Calculated properties

We ran transition-state theory on optB88-vdW//r2SCAN+rVV10 on the reaction RuCpEt(CO)2 → Ru(C5H5)Et(CO)* + CO (RuCpEt(CO)2 = dicarbonyl(cyclopentadienyl)(ethyl)ruthenium) at a full inhibitor layer of bis(dimethylamino)dimethylsilane (bound by SiMe2(NMe2)2 + H* → SiC4H12N* + C2H7N; 0.7 per nm²) on methylated amorphous SiO2 (a model of SiOCH), with 2.8 Si-CH3 and 1.4 OH per nm² (1.45 nm² cell, gas at 10 Pa) (remark: not checked against measurements; from a constrained structure, not a true saddle; one patch of a glass that a learned potential made; the slab may have a lower form; with estimated vibrations) and found that its log10 of the net turnover frequency in s⁻¹ at 150 °C, neglecting competing reactions is -25.2, its log10 of the net turnover frequency in s⁻¹ at 250 °C, neglecting competing reactions is -20.7 and its log10 of the net turnover frequency in s⁻¹ at 350 °C, neglecting competing reactions is -17.6.